Simulation summary

* amorphous ternary oxide containing indium and zinc in a mole ratio of 2 to 1, O atom (bonded to 2 In and 2 Zn; 3.46 Å from the defect) at interstitial H (charge -1; as a hydroxyl; nearest metals Zn at 2.2 Å, In at 2.6 Å, Zn at 2.9 Å, In at 3.1 Å and In at 3.1 Å): r²SCAN (remark: not checked against measurements; a learned potential made the glass; the structure isn't a minimum in HSE06; it may ionize in a larger cell; metals trap two of the electrons, and in HSE06 such forms are almost never as stable as charge +1; includes a lasting rearrangement of the glass; without the cell's charged background, about 0.2 eV higher per unit of positive charge; with the core hole its sign may differ) initial-state contribution to the O 1s binding energy shift from the average over O atoms in the defect-free film 0.27 eV, initial-state contribution to the O 1s binding energy shift, referenced to the same atom with no defect present 0.19 eV
* Y on the Hf sublattice at the 180° domain boundary on (100) in polar orthorhombic HfO2 (Pca2_1, No. 29), tetragonal mode in phase across the wall, in-register polar layers, -1 charge state, defect position (0, 0, 0) in nonpolar parent cell units, one defect every 51 Å² of wall, non-crossing wall motion (O within its cation tetrahedron): PBEsol on r2SCAN+rVV10 geometries (remark: not checked against measurements; depends on the cell's width) domain-wall motion barrier without the defect, for the same wall area 0.321 eV
* reaction MoHCp(CO)* → MoCp(CO)* + H* on Mo(110): harmonic transition-state theory on rev-vdW-DF2 (remark: this method missed its lab check on barriers; close to its periodic image, so may depend on the cell's size) log10 of the site-normalized backward rate constant in s⁻¹ at unit coverages, 300 °C 10.4
* alpha-gallium, r2SCAN-optimized geometry with lattice parameters a < c < b: r2SCAN + Boltzmann transport with a constant mean free path (remark: not checked against measurements) orbital magnetoresistance with the field perpendicular to the current (three-axis average, field × mean free path = 100 T nm) 4.7 %, orbital magnetoresistance with the field perpendicular to the current (three-axis average, field × mean free path = 1000 T nm) 76 %, orbital LMR at B × MFP = 100 T nm (mean of three axes) 1.8 %, orbital LMR at B × MFP = 1000 T nm (mean of three axes) 29 %
* gaseous AlMe(NH2), name: amido(methyl)aluminium: CCSD(T)//ωB97X-D3(BJ) (remark: not checked against measurements) first vertical ionization energy 7.30 eV, IP_ad 6.42 eV, electron affinity (vertical) 0.71 eV, adiabatic electron affinity (EA_a) 1.00 eV, vertical detachment energy (VDE) of the anion 1.23 eV
* regular network Ga-O bond near the interface of a-In3GaZn2O8 with an a-Al2O3 overlayer, 0.4 Å into the amorphous Al2O3 from interface 1, total charge 0, reaction: Ga-O + H2O → Ga-OH + H-O: RPBE + transition-state theory with a kT/h prefactor (remark: one path at one site in one model; may include a change elsewhere in the stack; not checked against measurements) log10 of the ZPE-corrected forward rate constant in s⁻¹ at 125 °C 1.3, log10 of the ZPE-corrected forward rate constant in s⁻¹ at 400 °C 6.3
* gadolinium-doped wurtzite AlN (8.33% of cation sites), Al44Gd4N48 SQS (one configuration), (0001) film strained biaxially by +1%, homogeneous +P to -P or reverse switching through the layered hexagonal structure: GGA-PBEsol half of the polarisation reversal 2P_s along the c-axis 121.1 μC cm⁻²
* amorphous TiO2 surface bearing 4.1 OH groups per nm², reaction O-H* + Ru(EtCp)2 → O-Ru(EtCp)* + EtCpH (Ru(EtCp)2 = bis(ethylcyclopentadienyl)ruthenium) at a full inhibitor layer of acetylacetone (enol) (bound by Hacac + OH* → C5H7O2* + H2O; 2.0 per nm²), surface cell area 1.46 nm²: HSE06-D3(BJ)//r2SCAN+rVV10 (remark: not checked against measurements; from a constrained structure, not a true saddle; one patch of a glass that a learned potential made) ETS relative to the separated reactants 2.07 eV, energy barrier with respect to the adsorbed state 3.35 eV, inhibitor-induced shift in transition-state energy (inhibited minus uninhibited surface, each at its best site) 1.73 eV
* amorphous In-Ga-Zn-O (In:Ga:Zn = 10:1:1), O atom (bonded to 3 In and 1 Ga; 2.88 Å from the defect) at an O vacancy holding one H (charge -1; as H on metal; the missing O was bonded to 3 In and 1 Zn; nearest metals In at 1.7 Å, In at 2.0 Å, In at 2.3 Å, In at 3.5 Å and In at 3.9 Å): HSE06 on r2SCAN geometries (remark: such values missed their lab check; a learned potential made the glass; it may ionize in a larger cell; metals trap two of the electrons, and in HSE06 such forms are almost never as stable as charge +1) ¹⁷O quadrupole coupling constant (C_Q) -3.38 MHz
* amorphous HfO2 surface bearing 6.7 OH groups per nm², reaction OH* + PhSH → SPh* + H2O (PhSH = benzenethiol), surface cell area 1.19 nm²: r2SCAN+rVV10 (remark: not checked against measurements; one patch of a glass that a learned potential made) reaction energy from the separated reactants to the adsorbed products -1.02 eV, reaction energy from the separated reactants to the separated products 0.80 eV, energy of the separated products relative to the separated reactants, with surface annealing 0.54 eV, gaseous product desorption energy 1.83 eV
* alpha-Ga2O3 (space group R-3c), P on Ga's site, neutral, 1e20 defects/cm³, averaged over directions: PBEsol (partly with r2SCAN force constants) + T-matrix and Boltzmann transport (remark: the same calculation in r2SCAN missed its lab check) lattice thermal conductivity reduction at room temperature 12 %, increase in thermal resistivity at room temperature 9.0 m K/kW
* gaseous CH3NNH, 10 Pa in a N2 background of 100 Pa: unimolecular rate theory on r2SCAN-D4//PBE0-D3(BJ) (remark: the same calculation in ωB97M-V missed its lab check on main-group rates) log k upper limit (base 10, k in s⁻¹) for total one-step unimolecular decomposition at 100 °C -12.0, log k upper limit (base 10, k in s⁻¹) for total one-step unimolecular decomposition at 200 °C -6.8, log k upper limit (base 10, k in s⁻¹) for total one-step unimolecular decomposition at 300 °C -3.5, log k upper limit (base 10, k in s⁻¹) for total one-step unimolecular decomposition at 400 °C -1.2, minimum possible temperature for the overall single-step unimolecular decomposition rate to reach 0.01 s⁻¹ 360 °C
* α-cristobalite SiO2(101) with 4.9 single silanols per nm², C atom (bonded to 3 H and C; 1.6 Å above the adsorbate-free surface's top heavy atom; one of 2 alike) of intact adsorbed GaEt3, coverage 0.61 per nm²: HSE06 ΔSCF on r2SCAN+rVV10 geometries (remark: its lab check passed, but had no case like this) C 1s binding energy (referenced to the vacuum level of the adsorbate-free surface, calibrated to one measured line) 289.39 eV
* third transition state for cleavage of the Ge–Si bond in the SiGe cluster model Ge(OH)2F-SiH3 by HF2⁻ in aqueous solution, 3 further explicit waters, etchant at 1 mol/L, associative path; at this point: Ge-Si breaks: ωB97M-V/SMD//B3LYP-D4 Ge-Si Wiberg bond order (bond to the leaving group) 0.10, intrinsic atomic orbital (IAO) charge on the Ge center 1.84 e, leaving Si atom charge (IAO) -0.25 e
* reduced-density amorphous InGaZnO4 (ρ = 5.24 g cm⁻³), In atom (bonded to 5 O at 2.06 to 2.15 Å), sample 1, generated by quenching, no defect introduced: LAK on r2SCAN geometries (remark: such values missed their lab check, which had only other elements; a learned potential made the glass) QCC C_Q for In-115 216 MHz
* cubic silicon (space group Fd-3m), intrinsic stacking fault on (111), electron concentration 2×10²⁰ cm⁻³: LDA on r2SCAN geometries (remark: not checked against measurements) planar fault energy 38.4 mJ/m²